Calculations on tetragonal Cs<sub>2</sub>SnBr<sub>5</sub>F (I4mm, no. 107) with r2SCAN+rVV10 yield an ab-plane effective electron mass of 0.42 m0 and a m<sub>e</sub>* along c of 0.51 m0.
Calculations on orthorhombic CuGaCl<sub>4</sub> (Pna2<sub>1</sub>, no. 33) with r²SCAN yield a m<sub>e</sub>* along c of 0.51 m0, a b-axis electron effective mass of 0.56 m0 and an electron effective mass along a of 0.58 m0.